Relaxed structures from a DFT study of a free-standing (001) film of 6 cation layers cut from tetragonal (P42/nmc) Hf0.5Zr0.5O2; indexed on a 3.6 × 3.6 × 5.2 Å cell, Hf and Zr in alternate planes, with 1 × (O replaced by 2 F) on each face per 26 Å² cell

They can include metastable forms, forms that only their symmetry keeps from distorting, and reference structures, such as a clean host or a free molecule. Many lattices were held, and may come from another functional. Learned potentials proposed many of the starting structures, and made any amorphous part.

A film (4 F, 6 Hf, 22 O and 6 Zr atoms), relaxed in r2SCAN+rVV10:
38
Lattice="5.0628 0 0 0 5.0632 0 0 0 29.7" pbc="T T F"
F 3.924 0.658 6.994
O 1.399 0.456 7.253
F 4.091 3.226 7.502
Hf 0.226 1.663 8.196
Zr 2.726 4.64 8.371
O 1.547 3.03 8.858
O 3.839 1.029 9.512
O 1.275 0.65 9.834
O 3.683 3.679 10.16
Zr 2.378 2.229 10.754
Hf 4.853 4.992 11.159
O 1.093 3.495 11.692
O 3.781 1.426 12.132
O 1.253 1.087 12.436
O 3.869 4.001 12.816
Hf 0.193 2.596 13.43
Zr 2.683 0.262 13.771
O 1.054 4.173 14.405
O 3.967 1.631 14.758
O 1.423 1.586 15.042
O 3.506 4.293 15.522
Hf 0.18 0.245 16.075
Zr 2.696 2.634 16.381
O 0.917 3.659 17.01
O 3.973 1.274 17.377
O 1.422 1.246 17.654
O 3.427 3.621 18.186
Hf 0.153 2.612 18.694
Zr 2.617 0.194 19.035
O 0.862 4.283 19.648
O 3.892 1.574 19.978
O 1.343 1.651 20.248
O 3.424 4.318 20.95
Hf 0.062 0.399 21.398
Zr 2.657 2.558 21.595
F 0.969 3.775 22.269
O 4.045 1.632 22.525
F 1.496 1.146 22.706

A film (4 F, 6 Hf, 22 O and 6 Zr atoms), relaxed in r2SCAN+rVV10:
38
Lattice="5.0628 0 0 0 5.0632 0 0 0 29.6" pbc="T T F"
F 4.001 1.144 7.013
F 3.598 3.679 7.153
O 1.427 1.646 7.511
Zr 2.475 0.122 8.112
Hf 4.897 2.452 8.374
O 0.821 4.232 8.82
O 3.513 1.205 9.489
O 3.569 3.726 9.711
O 0.832 1.707 10.118
Hf 4.879 4.986 10.694
Zr 2.526 2.469 11.023
O 1.518 4.291 11.533
O 3.923 1.195 12.073
O 3.903 3.732 12.299
O 1.526 1.76 12.789
Zr 2.516 4.987 13.328
Hf 4.881 2.451 13.655
O 0.826 4.254 14.195
O 3.532 1.181 14.693
O 3.532 3.713 14.907
O 0.826 1.722 15.405
Hf 4.881 4.983 15.945
Zr 2.517 2.456 16.272
O 1.526 4.292 16.81
O 3.904 1.201 17.301
O 3.924 3.727 17.526
O 1.52 1.76 18.067
Zr 2.528 5.001 18.577
Hf 4.88 2.455 18.906
O 0.833 4.24 19.482
O 3.571 1.196 19.889
O 3.515 3.738 20.111
O 0.823 1.701 20.78
Hf 4.899 4.985 21.225
Zr 2.478 2.654 21.488
O 1.43 4.179 22.088
F 3.603 1.149 22.448
F 4.003 3.678 22.587

A film (4 F, 6 Hf, 22 O and 6 Zr atoms), relaxed in r2SCAN+rVV10:
38
Lattice="5.0628 0 0 0 5.0632 0 0 0 29.7" pbc="T T F"
F 0.927 3.867 7.002
O 3.465 3.374 7.185
F 1.432 1.28 7.445
Hf 4.889 2.485 8.151
Zr 2.43 4.632 8.279
O 4.127 0.731 8.794
O 1.141 3.387 9.456
O 3.69 3.45 9.717
O 1.612 0.742 10.09
Hf 4.939 4.823 10.678
Zr 2.353 2.407 11.015
O 4.168 1.398 11.556
O 1.079 3.802 12.044
O 3.63 3.773 12.309
O 1.605 1.416 12.745
Hf 4.892 2.426 13.321
Zr 2.367 4.813 13.636
O 4.127 0.762 14.21
O 1.108 3.443 14.656
O 3.66 3.411 14.928
O 1.498 0.834 15.347
Hf 4.94 4.746 15.933
Zr 2.374 2.425 16.279
O 3.791 1.027 16.89
O 1.304 3.95 17.273
O 3.884 3.603 17.573
O 1.501 1.565 18.053
Zr 2.809 0.057 18.561
Hf 0.22 2.834 18.966
O 4.013 1.352 19.554
O 1.295 4.395 19.878
O 3.833 3.998 20.195
O 1.049 2.019 20.844
Hf 4.968 0.381 21.295
Zr 2.395 3.357 21.552
F 3.644 1.748 22.202
O 1.306 4.648 22.441
F 3.872 4.338 22.698
